DFT results

HSE06 + spin-orbit coupling predicts that electrons in YCuS2 (Pnma) has a Seebeck coefficient (1e+18 cm⁻³ doping, 600 K) of -680 uV/K, a Seebeck coefficient (1e+19 cm⁻³ doping, 600 K) of -482 uV/K, a Seebeck coefficient (1e+20 cm⁻³ doping, 600 K) of -285 uV/K and a Seebeck coefficient (1e+21 cm⁻³ doping, 600 K) of -107 uV/K. HSE06 + spin-orbit coupling gives p-type conduction in tetragonal Sr2Sb (I4/mmm, no. 139) a Seebeck coefficient (1e+18 cm⁻³ doping, 600 K) of -6 uV/K, a Seebeck coefficient (1e+19 cm⁻³ doping, 600 K) of -5 uV/K, a Seebeck coefficient (1e+20 cm⁻³ doping, 600 K) of 6 uV/K and a Seebeck coefficient (1e+21 cm⁻³ doping, 600 K) of 32 uV/K. r2SCAN + spin-orbit coupling gives negative charge carriers (e⁻) in trigonal Ba3SrSi2O8 (P-3m1, no. 164) a Seebeck coefficient (1e+18 cm⁻³ doping, 600 K) of -692 uV/K, a Seebeck coefficient (1e+19 cm⁻³ doping, 600 K) of -494 uV/K, a Seebeck coefficient (1e+20 cm⁻³ doping, 600 K) of -299 uV/K and a Seebeck coefficient (1e+21 cm⁻³ doping, 600 K) of -122 uV/K. r2SCAN + spin-orbit coupling gives p-type conduction in tetragonal Ruddlesden-Popper Sr3Hf2O7 a Seebeck coefficient (1e+18 cm⁻³ doping, 600 K) of 766 uV/K, a Seebeck coefficient (1e+19 cm⁻³ doping, 600 K) of 568 uV/K, a Seebeck coefficient (1e+20 cm⁻³ doping, 600 K) of 372 uV/K and a Seebeck coefficient (1e+21 cm⁻³ doping, 600 K) of 197 uV/K. r2SCAN + spin-orbit coupling predicts that negative charge carriers (e⁻) in cubic tripotassium hexafluoroaluminate has a Seebeck coefficient (1e+18 cm⁻³ doping, 600 K) of -507 uV/K, a Seebeck coefficient (1e+19 cm⁻³ doping, 600 K) of -311 uV/K and a Seebeck coefficient (1e+20 cm⁻³ doping, 600 K) of -134 uV/K. r2SCAN + spin-orbit coupling gives p-type conduction in monoclinic Rb2Te5 (C2/m, no. 12) (remark: The undoped crystal's own electrons and holes change the coefficient by 10 μV/K or more up to 10¹⁸ per cm³ at 600 K and up to 10¹⁹ at 900 K, and the second set's often at heavier doping and lower temperature too. Those values, of which some even have their sign reversed, hang on the gap, and on giving electrons and holes the same relaxation time. r2SCAN usually makes a gap too narrow. HSE06 gives these bands a gap of 0.76 eV) a Seebeck coefficient (1e+18 cm⁻³ doping, 600 K) of 109 uV/K, a Seebeck coefficient (1e+19 cm⁻³ doping, 600 K) of 297 uV/K, a Seebeck coefficient (1e+20 cm⁻³ doping, 600 K) of 158 uV/K and a Seebeck coefficient (1e+21 cm⁻³ doping, 600 K) of 91 uV/K. r2SCAN + spin-orbit coupling gives negative charge carriers (e⁻) in rhombohedral RbTl(SO4)2 (R32, no. 155) a Seebeck coefficient (1e+18 cm⁻³ doping, 600 K) of -647 uV/K, a Seebeck coefficient (1e+19 cm⁻³ doping, 600 K) of -449 uV/K, a Seebeck coefficient (1e+20 cm⁻³ doping, 600 K) of -254 uV/K and a Seebeck coefficient (1e+21 cm⁻³ doping, 600 K) of -78 uV/K. r2SCAN + spin-orbit coupling predicts that holes in Ag2MgGeSe4 (I-4) (remark: The undoped crystal's own electrons and holes change the coefficient by 10 μV/K or more up to 10¹⁸ per cm³ at 900 K, and the second set's often at heavier doping and lower temperature too. Those values hang on the gap, and on giving electrons and holes the same relaxation time. r2SCAN usually makes a gap too narrow. HSE06 gives these bands a gap of 1.54 eV) has a Seebeck coefficient (1e+18 cm⁻³ doping, 600 K) of 681 uV/K, a Seebeck coefficient (1e+19 cm⁻³ doping, 600 K) of 484 uV/K, a Seebeck coefficient (1e+20 cm⁻³ doping, 600 K) of 297 uV/K and a Seebeck coefficient (1e+21 cm⁻³ doping, 600 K) of 142 uV/K. HSE06 + spin-orbit coupling gives negative charge carriers (e⁻) in hexagonal YbMgGa4 (P-6m2, no. 187) a Seebeck coefficient (1e+18 cm⁻³ doping, 600 K) of -17 uV/K, a Seebeck coefficient (1e+19 cm⁻³ doping, 600 K) of -17 uV/K, a Seebeck coefficient (1e+20 cm⁻³ doping, 600 K) of -17 uV/K and a Seebeck coefficient (1e+21 cm⁻³ doping, 600 K) of -16 uV/K. HSE06 + spin-orbit coupling gives p-type conduction in trigonal barium metaantimonate (BaSb2O6) (P-31m, no. 162) a Seebeck coefficient (1e+18 cm⁻³ doping, 600 K) of 861 uV/K, a Seebeck coefficient (1e+19 cm⁻³ doping, 600 K) of 663 uV/K, a Seebeck coefficient (1e+20 cm⁻³ doping, 600 K) of 464 uV/K and a Seebeck coefficient (1e+21 cm⁻³ doping, 600 K) of 266 uV/K. r2SCAN + spin-orbit coupling predicts that p-type conduction in monoclinic SrSn2F6 (C2/c, no. 15) has a Seebeck coefficient (1e+18 cm⁻³ doping, 600 K) of 756 uV/K, a Seebeck coefficient (1e+19 cm⁻³ doping, 600 K) of 558 uV/K, a Seebeck coefficient (1e+20 cm⁻³ doping, 600 K) of 360 uV/K and a Seebeck coefficient (1e+21 cm⁻³ doping, 600 K) of 159 uV/K. r2SCAN + spin-orbit coupling predicts that electrons in Mg6SiO8 (Fm-3m) has a Seebeck coefficient (1e+18 cm⁻³ doping, 600 K) of -464 uV/K, a Seebeck coefficient (1e+19 cm⁻³ doping, 600 K) of -270 uV/K and a Seebeck coefficient (1e+20 cm⁻³ doping, 600 K) of -104 uV/K.